LiRaRhF6 in P312 by DFT (r2SCAN) -> DOS effective mass m$_d$* of the conduction band 18 mₑ, conduction-band effective DOS at 300 K 1.9e+21 cm⁻³, energy separation to the next conduction band 0.04 eV, hole effective mass 21 mₑ, m*$_{DOS}$,h 20 mₑ, valence-band effective DOS at 300 K 2.3e+21 cm⁻³
RbSrNpCl6 in P-31c by r2SCAN+rVV10 -> DOS effective mass m$_d$* of the conduction band 22 mₑ, conduction-band effective DOS at 300 K 2.6e+21 cm⁻³, gap to the next-higher conduction band in the same spin channel 0.00 eV, m*$_{DOS}$,h 19 mₑ, valence-band effective DOS at 300 K 2.1e+21 cm⁻³, VB1–VB2 splitting in the spin channel of the VBM 0.00 eV